DFT (r2SCAN) run on Gd2Cr2C3 (gadolinium chromium carbide) (C2/m, no. 12), Gd-155 Mossbauer data finished: isomer shift δ at the Gd site referred to a source embedded in SmPd3 = 0.45 mm/s, signed quadrupole coupling constant (QCC) of Gd = -7.28 mm/s, Vzz(Gd) = -16.5 ×10²¹ V/m², electric field gradient asymmetry η at the gadolinium nucleus = 0.70
r2SCAN+rVV10 run on GdYO2Br2 (P4mm, no. 99), Gd-155 Mossbauer data finished: isomer shift δ at the Gd site referred to a source embedded in SmPd3 = 0.51 mm/s, signed quadrupole coupling constant (QCC) of Gd = 6.00 mm/s, Vzz(Gd) = 13.6 ×10²¹ V/m², electric field gradient asymmetry η at the gadolinium nucleus = 0.00
DFT (r2SCAN) run on CeScSi-type GdTiGe, Gd-155 Mossbauer data finished: isomer shift δ at the Gd site referred to a source embedded in SmPd3 = 0.43 mm/s, signed quadrupole coupling constant (QCC) of Gd = -0.82 mm/s, Vzz(Gd) = -1.85 ×10²¹ V/m², electric field gradient asymmetry η at the gadolinium nucleus = 0.00
DFT (r2SCAN) run on hexagonal Gd2O2S (P-3m1, no. 164), Gd-155 Mossbauer data finished: isomer shift δ at the Gd site referred to a source embedded in SmPd3 = 0.51 mm/s, signed quadrupole coupling constant (QCC) of Gd = 0.63 mm/s, Vzz(Gd) = 1.44 ×10²¹ V/m², electric field gradient asymmetry η at the gadolinium nucleus = 0.01
DFT (r2SCAN) run on Gd-Pd-In compound GdPdIn (P-62m, no. 189), Gd-155 Mossbauer data finished: isomer shift δ at the Gd site referred to a source embedded in SmPd3 = 0.35 mm/s, signed quadrupole coupling constant (QCC) of Gd = 1.37 mm/s, Vzz(Gd) = 3.12 ×10²¹ V/m², electric field gradient asymmetry η at the gadolinium nucleus = 0.65
r2SCAN+rVV10 run on CeGdH2Br4 (P-6m2, no. 187), Gd-155 Mossbauer data finished: isomer shift δ at the Gd site referred to a source embedded in SmPd3 = 0.63 mm/s, signed quadrupole coupling constant (QCC) of Gd = 4.33 mm/s, Vzz(Gd) = 9.83 ×10²¹ V/m², electric field gradient asymmetry η at the gadolinium nucleus = 0.06
DFT (r2SCAN) run on KGdBeF6 (potassium gadolinium beryllium fluoride) (P21/m, no. 11), Gd-155 Mossbauer data finished: isomer shift δ at the Gd site referred to a source embedded in SmPd3 = 0.61 mm/s, signed quadrupole coupling constant (QCC) of Gd = 4.03 mm/s, Vzz(Gd) = 9.15 ×10²¹ V/m², electric field gradient asymmetry η at the gadolinium nucleus = 0.63
r2SCAN+rVV10 run on Gd2GeCl2 (P-3m1, no. 164), Gd-155 Mossbauer data finished: isomer shift δ at the Gd site referred to a source embedded in SmPd3 = 0.55 mm/s, signed quadrupole coupling constant (QCC) of Gd = 1.99 mm/s, Vzz(Gd) = 4.52 ×10²¹ V/m², electric field gradient asymmetry η at the gadolinium nucleus = 0.05
r2SCAN+rVV10 run on GdS2Br2 (P-1), 155Gd Mössbauer spectrum finished: isomer shift δ at the Gd site referred to a source embedded in SmPd3 = 0.61 mm/s, signed quadrupole coupling constant (QCC) of Gd = 2.18 mm/s, Vzz(Gd) = 4.96 ×10²¹ V/m², electric field gradient asymmetry η at the gadolinium nucleus = 0.84
DFT (r2SCAN) run on Gd-Cu-In compound GdCu4In (F-43m, no. 216), Gd-155 Mossbauer data finished: isomer shift δ at the Gd site referred to a source embedded in SmPd3 = 0.30 mm/s, signed quadrupole coupling constant (QCC) of Gd = -0.01 mm/s
r2SCAN+rVV10 run on GdOBr (P4/nmm), 155Gd Mössbauer spectrum finished: isomer shift δ at the Gd site referred to a source embedded in SmPd3 = 0.52 mm/s, signed quadrupole coupling constant (QCC) of Gd = 6.49 mm/s, Vzz(Gd) = 14.7 ×10²¹ V/m², electric field gradient asymmetry η at the gadolinium nucleus = 0.00
DFT (r2SCAN) run on GdMnO3 (Pnma), 155Gd Mössbauer spectrum finished: isomer shift δ at the Gd site referred to a source embedded in SmPd3 = 0.55 mm/s, signed quadrupole coupling constant (QCC) of Gd = -5.22 mm/s, Vzz(Gd) = -11.9 ×10²¹ V/m², electric field gradient asymmetry η at the gadolinium nucleus = 0.27